Relaxed structures from a DFT study of atomic Cl adsorbed on Al-terminated Al3Ti(110) precovered with 5.7 Al(CH3) per nm²

They can include metastable forms and reference structures, such as a clean host or a free molecule. Learned potentials proposed many of the starting structures, and made any amorphous part.

A slab (Al74C8ClH24Ti18), relaxed in rev-vdW-DF2 with the first 48 atoms held:
125
Lattice="10.842 0 0 -2.7105 12.9145 0 0 0 25" pbc="T T F"
Al 1.355 2.152 6
Al 4.066 2.152 6
Al 6.776 2.152 6
Al 9.487 2.152 6
Al -1.355 6.457 6
Al 1.355 6.457 6
Al 4.066 6.457 6
Al 6.776 6.457 6
Al -1.355 10.762 6
Al 1.355 10.762 6
Al 4.066 10.762 6
Al 6.776 10.762 6
Al 0 0 7.355
Ti 2.711 0 7.355
Al 5.421 0 7.355
Ti 8.132 0 7.355
Ti 0 4.305 7.355
Al 2.71 4.305 7.355
Ti 5.421 4.305 7.355
Al 8.132 4.305 7.355
Al 0 8.61 7.355
Ti 2.711 8.61 7.355
Al 5.421 8.61 7.355
Ti 8.131 8.61 7.355
Al 1.355 2.152 8.71
Al 4.066 2.152 8.71
Al 6.776 2.152 8.71
Al 9.487 2.152 8.71
Al -1.355 6.457 8.71
Al 1.355 6.457 8.71
Al 4.066 6.457 8.71
Al 6.776 6.457 8.71
Al -1.355 10.762 8.71
Al 1.355 10.762 8.71
Al 4.066 10.762 8.71
Al 6.776 10.762 8.71
Ti 0 0 10.066
Al 2.711 0 10.066
Ti 5.421 0 10.066
Al 8.132 0 10.066
Al 0 4.305 10.066
Ti 2.71 4.305 10.066
Al 5.421 4.305 10.066
Ti 8.132 4.305 10.066
Ti 0 8.61 10.066
Al 2.711 8.61 10.066
Ti 5.421 8.61 10.066
Al 8.131 8.61 10.066
Al 1.356 2.16 11.4
Al 4.046 2.16 11.388
Al 9.483 2.17 11.412
Al 4.056 6.438 11.369
Al -1.351 6.476 11.428
Al 1.352 6.468 11.441
Al 6.761 6.453 11.411
Al -1.354 10.749 11.435
Al 1.357 10.754 11.434
Al 4.075 10.762 11.374
Al 6.776 10.755 11.377
Al 6.764 2.172 11.459
Ti 5.348 4.304 12.695
Al 8.078 4.402 12.747
Ti 2.741 8.591 12.713
Ti 8.125 8.582 12.737
Ti 2.711 0.003 12.768
Ti -0.021 4.33 12.788
Al 0.018 8.626 12.83
Al -2.661 12.888 12.81
Al 5.378 0 12.854
Al 2.664 4.306 12.924
Al 5.432 8.498 12.881
Ti 5.427 12.908 12.976
Al 9.483 2.31 14.031
Al 4.087 6.437 13.991
Al 4.076 10.575 13.973
Al 6.78 10.555 13.978
Al 1.289 2.182 14.125
Al 4.08 2.18 14.086
Al 6.827 6.451 14.123
Al -1.367 10.769 14.139
Al 1.384 10.778 14.136
Al 6.802 2.441 14.17
Al -1.346 6.518 14.183
Al 1.382 6.47 14.165
Al 6.642 0.027 15.293
Al 7.034 12.886 15.265
Al 5.612 4.47 15.497
Al 2.293 8.646 15.531
Al 8.359 4.386 15.646
Al 8.58 8.651 15.575
Cl 2.654 2.155 16.079
Al 0.02 10.067 16.331
Al 0.039 7.305 16.383
H 4.567 8.898 16.804
C 3.54 8.622 17.086
H 3.711 4.806 17.242
H 6.706 7.774 17.171
C 7.401 8.629 17.187
C 3.385 12.862 17.189
C 7.584 12.867 17.163
H 5.017 0.14 17.295
H 0.493 0.292 17.273
H -0.502 3.79 17.265
C 4.792 4.606 17.297
H 6.794 9.547 17.259
C 9.248 3.891 17.354
H 3.576 7.612 17.528
H 3.607 11.877 17.627
H 7.502 11.856 17.587
H 9.65 0.63 17.745
H 8.835 2.917 17.669
H 6.639 0.715 17.762
H 4.936 3.673 17.863
H 5.271 5.423 17.86
H 3.203 9.315 17.874
H 0.025 12.123 17.899
H 9.027 4.622 18.146
H 8.004 8.556 18.107
C 0.027 11.034 18.06
C 0.253 6.67 18.247
H 0.697 5.665 18.299
H -0.862 10.779 18.657
H 0.921 10.78 18.651
H -0.702 6.651 18.793
H 0.929 7.365 18.77

A slab (Al74C8ClH24Ti18), relaxed in rev-vdW-DF2 with the first 48 atoms held:
125
Lattice="10.842 0 0 -2.7105 12.9145 0 0 0 25" pbc="T T F"
Al 1.355 2.152 6
Al 4.066 2.152 6
Al 6.776 2.152 6
Al 9.487 2.152 6
Al -1.355 6.457 6
Al 1.355 6.457 6
Al 4.066 6.457 6
Al 6.776 6.457 6
Al -1.355 10.762 6
Al 1.355 10.762 6
Al 4.066 10.762 6
Al 6.776 10.762 6
Al 0 0 7.355
Ti 2.711 0 7.355
Al 5.421 0 7.355
Ti 8.132 0 7.355
Ti 0 4.305 7.355
Al 2.71 4.305 7.355
Ti 5.421 4.305 7.355
Al 8.132 4.305 7.355
Al 0 8.61 7.355
Ti 2.711 8.61 7.355
Al 5.421 8.61 7.355
Ti 8.131 8.61 7.355
Al 1.355 2.152 8.71
Al 4.066 2.152 8.71
Al 6.776 2.152 8.71
Al 9.487 2.152 8.71
Al -1.355 6.457 8.71
Al 1.355 6.457 8.71
Al 4.066 6.457 8.71
Al 6.776 6.457 8.71
Al -1.355 10.762 8.71
Al 1.355 10.762 8.71
Al 4.066 10.762 8.71
Al 6.776 10.762 8.71
Ti 0 0 10.066
Al 2.711 0 10.066
Ti 5.421 0 10.066
Al 8.132 0 10.066
Al 0 4.305 10.066
Ti 2.71 4.305 10.066
Al 5.421 4.305 10.066
Ti 8.132 4.305 10.066
Ti 0 8.61 10.066
Al 2.711 8.61 10.066
Ti 5.421 8.61 10.066
Al 8.131 8.61 10.066
Al 9.489 2.143 11.398
Al 1.36 2.17 11.443
Al 4.06 2.17 11.433
Al 6.782 2.155 11.391
Al 4.058 6.447 11.441
Al 1.348 6.456 11.44
Al 6.773 6.452 11.355
Al 9.482 6.465 11.383
Al 6.773 10.747 11.409
Al -1.347 10.751 11.433
Al 1.351 10.765 11.387
Al 4.065 10.759 11.4
Al 5.422 0.005 12.663
Ti -0.037 4.312 12.743
Ti 5.435 4.302 12.73
Al -2.677 12.893 12.707
Ti 2.702 8.61 12.787
Ti 8.12 8.608 12.809
Al 2.7 4.369 12.854
Al 8.122 4.359 12.878
Al 5.413 8.534 12.891
Al -0.016 8.585 12.907
Ti 0.014 12.884 12.87
Ti 5.429 12.912 12.936
Al 6.776 2.245 14.021
Al 9.451 2.273 14.02
Al 6.752 6.396 13.961
Al 9.454 6.446 14.015
Al 4.077 10.693 14.032
Al 6.768 10.703 14.031
Al 1.391 10.78 14.011
Al 1.299 2.143 14.137
Al 4.089 2.158 14.117
Al 1.306 6.394 14.199
Al 4.071 6.414 14.208
Al -1.319 10.731 14.196
Al 5.647 0.003 15.218
Al 10.373 0.051 15.241
Al 2.609 8.479 15.412
Al 7.977 8.62 15.518
Al 0.417 4.237 15.569
Al 5.003 4.246 15.552
Al 2.709 2.822 16.324
Al 2.713 5.567 16.439
Cl -1.098 9.826 16.498
H 5.915 7.729 16.839
H 7.139 4.871 16.908
H 9.269 3.522 17.115
C 6.234 4.281 17.12
C 6.886 8.179 17.106
C 10.398 0.008 17.218
C -0.769 4.273 17.173
C 3.044 12.899 17.197
H 9.595 5.262 17.278
C 2.561 9.086 17.292
H 2.267 10.146 17.316
H 6.561 3.263 17.391
H 3.856 12.226 17.511
H 5.963 0.994 17.578
H 10.417 1.029 17.627
H -2.288 12.366 17.599
H 6.769 12.42 17.564
H 2.103 12.548 17.645
H 6.696 9.09 17.696
H 7.417 7.467 17.761
H 3.554 8.996 17.761
H 2.606 0.764 17.896
H 1.842 8.518 17.897
C 2.694 1.85 18.05
H 5.741 4.72 18.001
H -0.193 4.084 18.093
C 2.76 5.898 18.401
H 3.617 2.041 18.618
H 1.84 2.172 18.667
H 3.548 6.612 18.684
H 1.798 6.283 18.772
H 2.963 4.948 18.92

A slab (Al74C8ClH24Ti18), relaxed in rev-vdW-DF2 with the first 48 atoms held:
125
Lattice="10.842 0 0 -2.7105 12.9145 0 0 0 25" pbc="T T F"
Al 1.355 2.152 6
Al 4.066 2.152 6
Al 6.776 2.152 6
Al 9.487 2.152 6
Al -1.355 6.457 6
Al 1.355 6.457 6
Al 4.066 6.457 6
Al 6.776 6.457 6
Al -1.355 10.762 6
Al 1.355 10.762 6
Al 4.066 10.762 6
Al 6.776 10.762 6
Al 0 0 7.355
Ti 2.711 0 7.355
Al 5.421 0 7.355
Ti 8.132 0 7.355
Ti 0 4.305 7.355
Al 2.71 4.305 7.355
Ti 5.421 4.305 7.355
Al 8.132 4.305 7.355
Al 0 8.61 7.355
Ti 2.711 8.61 7.355
Al 5.421 8.61 7.355
Ti 8.131 8.61 7.355
Al 1.355 2.152 8.71
Al 4.066 2.152 8.71
Al 6.776 2.152 8.71
Al 9.487 2.152 8.71
Al -1.355 6.457 8.71
Al 1.355 6.457 8.71
Al 4.066 6.457 8.71
Al 6.776 6.457 8.71
Al -1.355 10.762 8.71
Al 1.355 10.762 8.71
Al 4.066 10.762 8.71
Al 6.776 10.762 8.71
Ti 0 0 10.066
Al 2.711 0 10.066
Ti 5.421 0 10.066
Al 8.132 0 10.066
Al 0 4.305 10.066
Ti 2.71 4.305 10.066
Al 5.421 4.305 10.066
Ti 8.132 4.305 10.066
Ti 0 8.61 10.066
Al 2.711 8.61 10.066
Ti 5.421 8.61 10.066
Al 8.131 8.61 10.066
Al 1.336 2.12 11.448
Al 4.069 2.147 11.391
Al 6.783 2.168 11.373
Al 9.483 2.155 11.445
Al 4.064 6.449 11.401
Al 6.79 6.442 11.4
Al 9.478 6.445 11.384
Al 1.346 6.452 11.424
Al -1.354 10.772 11.423
Al 1.358 10.762 11.373
Al 4.064 10.763 11.382
Al 6.781 10.778 11.436
Ti 2.73 0.003 12.732
Ti 8.124 0.033 12.733
Al 2.703 4.219 12.674
Al 5.435 0.06 12.837
Ti -0.023 4.285 12.806
Ti 5.405 4.299 12.815
Al -0.042 8.63 12.796
Al 5.468 8.631 12.803
Ti 8.131 8.59 12.758
Al 8.102 4.303 12.929
Al -2.705 12.901 12.865
Ti 2.71 8.622 12.965
Al 4.099 2.059 14.034
Al 6.759 2.148 14.016
Al 4.082 6.368 14.009
Al 1.362 10.939 13.977
Al 4.076 10.97 13.985
Al 1.379 6.278 14.062
Al 6.741 6.448 14.123
Al -1.335 6.459 14.081
Al -1.342 10.72 14.116
Al 6.746 10.71 14.135
Al 9.46 2.07 14.208
Al 1.422 2.081 14.257
Al 3.064 4.197 15.307
Al 1.057 8.61 15.267
Al 4.333 8.688 15.275
Al -0.108 4.073 15.478
Al -0.409 12.775 15.557
Al 5.853 12.804 15.562
Cl 8.034 6.423 16.103
Al 8.132 11.38 16.322
Al 0.011 1.202 16.458
H 6.552 0.701 17.014
H 1.641 12.161 17.069
C 4.642 12.87 17.147
C 4.805 8.537 17.186
C 0.593 8.673 17.187
C 0.785 12.849 17.156
H 3.907 0.949 17.29
C 3.374 4.401 17.256
H 5.88 8.344 17.313
H 4.158 11.894 17.319
H 4.458 4.543 17.402
C -0.203 4.674 17.363
H -0.075 5.767 17.398
H -0.45 8.364 17.356
H 4.249 7.702 17.644
H 0.72 9.69 17.587
H 2.845 5.271 17.669
H 1.252 7.992 17.75
H 4.553 9.463 17.726
H 3.058 3.498 17.8
H 9.655 4.433 17.793
H 8.12 9.292 17.847
H 0.571 4.212 17.989
C 8.112 10.377 18.031
H 7.911 0.216 18.059
H 0.232 12.591 18.073
C 0.054 1.49 18.428
H -1.849 10.622 18.645
H 7.21 10.615 18.615
H 0.988 1.98 18.745
H 10.053 2.104 18.776
H -0.002 0.516 18.94

A slab (Al74C8ClH24Ti18), relaxed in rev-vdW-DF2 with the first 48 atoms held:
125
Lattice="10.842 0 0 -2.7105 12.9145 0 0 0 25" pbc="T T F"
Al 1.355 2.152 6
Al 4.066 2.152 6
Al 6.776 2.152 6
Al 9.487 2.152 6
Al -1.355 6.457 6
Al 1.355 6.457 6
Al 4.066 6.457 6
Al 6.776 6.457 6
Al -1.355 10.762 6
Al 1.355 10.762 6
Al 4.066 10.762 6
Al 6.776 10.762 6
Al 0 0 7.355
Ti 2.711 0 7.355
Al 5.421 0 7.355
Ti 8.132 0 7.355
Ti 0 4.305 7.355
Al 2.71 4.305 7.355
Ti 5.421 4.305 7.355
Al 8.132 4.305 7.355
Al 0 8.61 7.355
Ti 2.711 8.61 7.355
Al 5.421 8.61 7.355
Ti 8.131 8.61 7.355
Al 1.355 2.152 8.71
Al 4.066 2.152 8.71
Al 6.776 2.152 8.71
Al 9.487 2.152 8.71
Al -1.355 6.457 8.71
Al 1.355 6.457 8.71
Al 4.066 6.457 8.71
Al 6.776 6.457 8.71
Al -1.355 10.762 8.71
Al 1.355 10.762 8.71
Al 4.066 10.762 8.71
Al 6.776 10.762 8.71
Ti 0 0 10.066
Al 2.711 0 10.066
Ti 5.421 0 10.066
Al 8.132 0 10.066
Al 0 4.305 10.066
Ti 2.71 4.305 10.066
Al 5.421 4.305 10.066
Ti 8.132 4.305 10.066
Ti 0 8.61 10.066
Al 2.711 8.61 10.066
Ti 5.421 8.61 10.066
Al 8.131 8.61 10.066
Al 1.35 2.153 11.422
Al 4.064 2.164 11.414
Al 6.784 2.163 11.394
Al 9.487 2.15 11.397
Al 1.357 6.439 11.443
Al 4.059 6.433 11.44
Al 6.78 6.451 11.373
Al 9.482 6.456 11.372
Al -1.352 10.757 11.407
Al 1.36 10.77 11.414
Al 4.06 10.761 11.392
Al 6.773 10.755 11.4
Al 5.418 0.056 12.671
Ti -0.035 4.286 12.735
Ti 5.449 4.288 12.741
Ti 8.128 8.634 12.741
Al -2.688 12.88 12.682
Al 2.704 4.243 12.787
Ti -0.008 12.901 12.814
Ti 8.153 0.016 12.932
Al 8.13 4.391 12.858
Al 5.451 8.544 12.874
Al -0.05 8.586 12.863
Ti 2.701 8.632 12.975
Al 6.786 2.262 14.025
Al 9.465 2.276 14.022
Al 4.082 10.836 13.997
Al 1.308 2.096 14.13
Al 4.085 2.118 14.12
Al 1.346 6.205 14.147
Al -1.321 6.435 14.062
Al 6.751 6.423 14.066
Al 6.792 10.675 14.056
Al -1.383 10.757 14.086
Al 1.344 10.915 14.054
Al 4.082 6.188 14.152
Al 10.412 0.034 15.223
Al 5.707 0.073 15.258
Al 1.181 8.539 15.327
Al 4.124 8.495 15.357
Al 0.377 4.134 15.57
Al 5.045 4.115 15.584
Cl 8.135 6.655 16.006
Al 2.7 2.757 16.327
Al 2.713 5.503 16.38
H 6.029 9.244 16.929
H -0.702 9.207 16.962
H 9.07 3.926 17.058
C 0.33 8.847 17.093
C 4.995 8.902 17.092
H 6.985 3.39 17.186
C -0.703 4.101 17.244
C 3.081 12.807 17.23
C 7.729 12.777 17.194
C 6.09 4.024 17.281
H 6.965 12.045 17.5
H 4.039 12.331 17.494
H 6.424 5.023 17.601
H 4.451 9.696 17.627
H 2.261 12.183 17.613
H -2.134 12.43 17.554
H 10.212 0.829 17.668
H 5.741 0.878 17.714
H 0.298 7.919 17.683
H 5.028 8.009 17.734
H 0.888 9.605 17.667
H -0.614 5.061 17.779
H 2.779 0.665 17.857
H -0.33 3.309 17.913
C 2.699 1.749 18.033
H 5.463 3.603 18.083
C 2.715 6.239 18.227
H 2.662 7.335 18.278
H 1.772 1.932 18.596
H 3.546 2.049 18.67
H 3.634 5.922 18.746
H 1.856 5.833 18.785

A slab (Al74C8ClH24Ti18), relaxed in rev-vdW-DF2 with the first 48 atoms held:
125
Lattice="10.842 0 0 -2.7105 12.9145 0 0 0 25" pbc="T T F"
Al 1.355 2.152 6
Al 4.066 2.152 6
Al 6.776 2.152 6
Al 9.487 2.152 6
Al -1.355 6.457 6
Al 1.355 6.457 6
Al 4.066 6.457 6
Al 6.776 6.457 6
Al -1.355 10.762 6
Al 1.355 10.762 6
Al 4.066 10.762 6
Al 6.776 10.762 6
Al 0 0 7.355
Ti 2.711 0 7.355
Al 5.421 0 7.355
Ti 8.132 0 7.355
Ti 0 4.305 7.355
Al 2.71 4.305 7.355
Ti 5.421 4.305 7.355
Al 8.132 4.305 7.355
Al 0 8.61 7.355
Ti 2.711 8.61 7.355
Al 5.421 8.61 7.355
Ti 8.131 8.61 7.355
Al 1.355 2.152 8.71
Al 4.066 2.152 8.71
Al 6.776 2.152 8.71
Al 9.487 2.152 8.71
Al -1.355 6.457 8.71
Al 1.355 6.457 8.71
Al 4.066 6.457 8.71
Al 6.776 6.457 8.71
Al -1.355 10.762 8.71
Al 1.355 10.762 8.71
Al 4.066 10.762 8.71
Al 6.776 10.762 8.71
Ti 0 0 10.066
Al 2.711 0 10.066
Ti 5.421 0 10.066
Al 8.132 0 10.066
Al 0 4.305 10.066
Ti 2.71 4.305 10.066
Al 5.421 4.305 10.066
Ti 8.132 4.305 10.066
Ti 0 8.61 10.066
Al 2.711 8.61 10.066
Ti 5.421 8.61 10.066
Al 8.131 8.61 10.066
Al 1.345 2.148 11.407
Al 6.768 2.146 11.379
Al 9.49 2.14 11.426
Al 4.06 2.152 11.405
Al -1.35 6.474 11.438
Al 1.349 6.473 11.434
Al 4.07 6.456 11.392
Al 6.777 6.457 11.405
Al -1.357 10.753 11.425
Al 1.35 10.752 11.442
Al 4.063 10.768 11.366
Al 6.774 10.765 11.399
Al 2.686 4.304 12.675
Al 8.132 4.283 12.671
Ti 2.744 8.607 12.732
Ti 8.113 8.618 12.758
Al 0.016 8.669 12.841
Ti -0.013 12.912 12.79
Ti 5.396 12.911 12.798
Ti -0.014 4.282 12.864
Ti 5.412 4.305 12.933
Al 5.438 8.68 12.914
Al 8.108 12.828 12.914
Al 2.696 12.853 12.88
Al 4.051 2.082 14.035
Al 6.744 2.131 13.994
Al 6.772 6.548 14.04
Al 4.093 6.556 14.018
Al 4.048 10.715 13.966
Al 9.467 2.106 14.089
Al 1.341 2.158 14.051
Al 1.406 6.462 14.125
Al 9.467 6.454 14.123
Al 6.772 10.762 14.138
Al -1.361 10.656 14.164
Al 1.373 10.729 14.216
Al 3.016 4.314 15.224
Al 7.924 4.328 15.228
Al -0.149 12.781 15.411
Al 5.146 12.835 15.487
Al 8.566 8.507 15.573
Al 2.303 8.56 15.554
Al 0.026 7.125 16.322
Al 0.003 9.862 16.44
Cl 6.866 11.58 16.471
H 5.779 0.802 16.801
H 6.353 8.622 16.97
C 6.726 0.301 17.065
C 3.501 8.593 17.149
C 7.852 4.112 17.197
C 3.085 4.327 17.204
H 4.177 7.723 17.172
C 7.388 8.311 17.169
H 4.131 9.499 17.152
C 2.391 0.46 17.288
H 2.229 1.549 17.309
H 8.635 3.423 17.547
H 3.886 3.65 17.541
H 6.871 3.692 17.469
H 7.373 7.256 17.489
H 2.135 3.995 17.646
H 3.302 5.341 17.569
H 3.771 12.272 17.581
H 7.979 5.076 17.708
H 7.259 0.943 17.785
H -1.174 12.89 17.783
H 3.296 0.239 17.873
H -0.095 5.081 17.92
H 7.765 8.911 18.013
C 0.002 6.169 18.058
H 2.916 8.59 18.082
C 0.03 10.219 18.397
H 0.928 6.358 18.622
H -0.847 6.509 18.671
H -0.904 10.688 18.742
H 0.869 10.869 18.689
H 0.143 9.263 18.933

A slab (Al74C8H24Ti18), relaxed in rev-vdW-DF2 with the first 48 atoms held:
124
Lattice="10.842 0 0 -2.7105 12.9145 0 0 0 25" pbc="T T F"
Al 1.355 2.152 6
Al 4.066 2.152 6
Al 6.776 2.152 6
Al 9.487 2.152 6
Al -1.355 6.457 6
Al 1.355 6.457 6
Al 4.066 6.457 6
Al 6.776 6.457 6
Al -1.355 10.762 6
Al 1.355 10.762 6
Al 4.066 10.762 6
Al 6.776 10.762 6
Al 0 0 7.355
Ti 2.711 0 7.355
Al 5.421 0 7.355
Ti 8.132 0 7.355
Ti 0 4.305 7.355
Al 2.71 4.305 7.355
Ti 5.421 4.305 7.355
Al 8.132 4.305 7.355
Al 0 8.61 7.355
Ti 2.711 8.61 7.355
Al 5.421 8.61 7.355
Ti 8.131 8.61 7.355
Al 1.355 2.152 8.71
Al 4.066 2.152 8.71
Al 6.776 2.152 8.71
Al 9.487 2.152 8.71
Al -1.355 6.457 8.71
Al 1.355 6.457 8.71
Al 4.066 6.457 8.71
Al 6.776 6.457 8.71
Al -1.355 10.762 8.71
Al 1.355 10.762 8.71
Al 4.066 10.762 8.71
Al 6.776 10.762 8.71
Ti 0 0 10.066
Al 2.711 0 10.066
Ti 5.421 0 10.066
Al 8.132 0 10.066
Al 0 4.305 10.066
Ti 2.71 4.305 10.066
Al 5.421 4.305 10.066
Ti 8.132 4.305 10.066
Ti 0 8.61 10.066
Al 2.711 8.61 10.066
Ti 5.421 8.61 10.066
Al 8.131 8.61 10.066
Al 4.056 2.146 11.405
Al 1.354 2.156 11.418
Al 6.771 2.163 11.443
Al 9.482 2.167 11.41
Al 4.053 6.441 11.371
Al -1.354 6.474 11.438
Al 1.349 6.469 11.443
Al 6.761 6.451 11.417
Al -1.35 10.749 11.442
Al 1.36 10.76 11.438
Al 4.075 10.768 11.375
Al 6.78 10.756 11.378
Ti 5.345 4.294 12.673
Ti 2.737 8.602 12.709
Ti 8.124 8.58 12.74
Ti 2.721 0.016 12.809
Ti -0.014 4.326 12.791
Al 8.077 4.392 12.755
Al 0.016 8.628 12.834
Al -2.655 12.906 12.764
Al 5.398 0.016 12.872
Al 5.43 8.49 12.892
Al 2.667 4.334 12.957
Ti 5.446 12.909 12.973
Al 4.03 2.179 14.048
Al 9.494 2.303 14.04
Al 4.072 6.442 13.994
Al 4.078 10.577 13.973
Al 6.777 10.555 13.979
Al 1.336 2.173 14.095
Al 6.785 2.417 14.148
Al 6.795 6.412 14.145
Al -1.375 10.773 14.147
Al 1.388 10.776 14.134
Al 1.376 6.475 14.167
Al 9.474 6.509 14.194
Al 7.187 12.878 15.237
Al 6.793 0.02 15.318
Al 5.508 4.395 15.472
Al 2.293 8.64 15.527
Al 8.583 8.656 15.578
Al 8.259 4.364 15.656
Al 0.029 10.061 16.329
Al 0.032 7.304 16.384
H 4.598 8.511 16.752
H 3.414 4.388 17.002
C 3.549 8.59 17.074
C 4.501 4.403 17.183
C 7.414 8.665 17.198
H 6.654 9.463 17.16
C 3.553 12.851 17.218
C 7.669 12.853 17.155
H 0.591 0.221 17.301
H -0.563 3.844 17.252
H 6.881 7.707 17.311
H 2.459 12.815 17.321
C 9.185 3.895 17.351
H 7.519 11.85 17.581
H 9.754 0.654 17.71
H 8.819 2.903 17.665
H 3.327 7.722 17.716
H 3.45 9.495 17.696
H 3.974 11.956 17.703
H 6.632 0.826 17.753
H 4.76 3.526 17.797
H 4.737 5.307 17.766
H 0.108 12.107 17.918
H 8.94 4.612 18.149
H 8.018 8.822 18.106
C 0.072 11.016 18.065
H 0.699 5.676 18.314
C 0.221 6.665 18.251
H 0.961 10.725 18.647
H -0.821 10.789 18.667
H -0.747 6.612 18.769
H 0.857 7.382 18.796
